Simulation summary

Calculations on Cs2AuCuSe2 (C2/m) with r2SCAN yield a volume of 38 Å³/atom.

Calculations on Ag₃Ni₂Zr (P6/mmm) with HSE06 yield a volume of 17 Å³/atom.